transition-state theory on rev-vdW-DF2//r2SCAN+rVV10 predicts that HfCl4 adsorbed on a full inhibitor layer of p-toluidine (bound by toluidine → C7H8N* + ½ H2; 1.9 per nm²) on bare Ru(0001) (1.57 nm² cell, gas at 10 Pa) (remark: not checked against measurements; with estimated vibrations) has a log10 of the equilibrium fractional coverage of the molecular (non-dissociated) precursor state at 250 °C, ignoring its reactions of -5.7. transition-state theory on optB88-vdW//r2SCAN+rVV10 predicts that MoCl5 adsorbed on a full inhibitor layer of (dimethylamino)trimethylsilane (bound by SiMe3(NMe2) → SiC5H14N* + ½ H2; 1.9 per nm²), less one molecule per cell, on Cu(110) (clean surface) (1.08 nm² cell, gas at 10 Pa) (remark: not checked against measurements; the inhibitors move aside, over an unknown barrier; with estimated vibrations) has a log10 of the equilibrium fractional coverage of the molecular (non-dissociated) precursor state at 400 °C, ignoring its reactions of 0.0. transition-state theory on optB88-vdW//r2SCAN+rVV10 gives tricarbonyl(trimethylenemethane)ruthenium adsorbed on a full inhibitor layer of butylphosphonic acid (bound by BuPO3H2 → PC4H10O3* + H*; 2.8 per nm²), less one molecule per cell, on OH-terminated wz-CoO(0001), 5.7 bridge-bonded OH per nm², a model for cobalt's native oxide (1.40 nm² cell, gas at 10 Pa) (remark: not checked against measurements; this method nearly closes the oxide's gap; with estimated vibrations) a log10 of the equilibrium fractional coverage of the molecular (non-dissociated) precursor state at 250 °C, ignoring its reactions of -2.9. transition-state theory on optB88-vdW//r2SCAN+rVV10 predicts that H2O adsorbed on a full inhibitor layer of butylphosphonic acid (bound by BuPO3H2 + OH* → PC4H10O3* + H2O; 3.4 per nm²) on amorphous MoO$_{3}$ surface bearing 4.1 OH groups per square nanometer, a model of the native oxide on Mo metal (1.46 nm² cell, gas at 10 Pa) (remark: r2SCAN+rVV10 missed its lab check on layers' densities and losses; one patch of a glass that a learned potential made) has a log10 of the equilibrium fractional coverage of the molecular (non-dissociated) precursor state at 250 °C, ignoring its reactions of -7.2. transition-state theory on rev-vdW-DF2//r2SCAN+rVV10 gives H2 adsorbed on β-Si3N4(0001) with 6.0 OH and 6.0 NH per nm², carrying the product of Mo(cht)(CO)3 → Mo(cht)(CO)2* + CO (1.50 nm² cell, gas at 10 Pa) (remark: not checked against measurements; the precursor's own reaction is doubtful; the slab has a lower form) a log10 of the equilibrium fractional coverage of the molecular (non-dissociated) precursor state at 250 °C, ignoring its reactions of -7.6. transition-state theory on rev-vdW-DF2//r2SCAN+rVV10 gives WF6 adsorbed on a full inhibitor layer of bis(dimethylamino)dimethylsilane (bound by SiMe2(NMe2)2 → SiC4H12N* + C2H6N*; 1.3 per nm²) on bare W(110) (1.48 nm² cell, gas at 10 Pa) (remark: not checked against measurements; the inhibitors move aside, over an unknown barrier; with estimated vibrations) a log10 of the equilibrium fractional coverage of the molecular (non-dissociated) precursor state at 400 °C, ignoring its reactions of -10.1. transition-state theory on r2SCAN+rVV10 gives trimethylindium adsorbed on a full inhibitor layer of aniline (bound by aniline + OH* → C6H6N* + H2O; 4.5 per nm²) on non-crystalline Al$_{2}$O$_{3}$ with 7.2 surface OH groups per square nanometer (1.11 nm² cell, gas at 10 Pa) (remark: not checked against measurements; one patch of a glass that a learned potential made; the slab has a lower form; with estimated vibrations) a log10 of the equilibrium fractional coverage of the molecular (non-dissociated) precursor state at 250 °C, ignoring its reactions of -8.1. transition-state theory on rev-vdW-DF2//r2SCAN+rVV10 predicts that HfCl4 adsorbed on a full inhibitor layer of (dimethylamino)trimethylsilane (bound by SiMe3(NMe2) + H* → SiC3H9* + C2H7N; 2.5 per nm²) on α-cristobalite SiO$_{2}$(101) slab terminated by single silanols at a coverage of 4.9 nm⁻² (1.63 nm² cell, gas at 10 Pa) (remark: not checked against measurements; with estimated vibrations) has a log10 of the equilibrium fractional coverage of the molecular (non-dissociated) precursor state at 250 °C, ignoring its reactions of -10.4.